1. hydroxylated monoclinic HfO2(001), with 7.6 bridging OH per nm², band of the O-H stretch of OH bonded to two Hf (2 modes per cell) at the reacting site after the step O-H* + O-HfCl3* → (O)2HfCl2* + HCl (earlier: HfCl4 binds at O-H and loses Cl as HCl; one surface proton had also moved), 1.1 nm² cell: GGA-PBEsol (remark: not checked against measurements; the product may have lower forms) infrared intensity per cell for polarization perpendicular to the surface 15 km/mol
2. (101) surface of α-cristobalite SiO2 with 4.9 Q³ silanols/nm², band of the twist of CH2 bonded to C and O (the lower in wavenumber of 2 such; one mode per cell) at the reacting site after the step O-HfCl3* + glycol → O-HfCl2(OCH2CH2OH)* + HCl (earlier: HfCl4 binds at O-H and loses Cl as HCl), 1.6 nm² cell: r2SCAN+rVV10 (remark: not checked against measurements; the product may have lower forms) infrared intensity per cell for polarization perpendicular to the surface 0.2 km/mol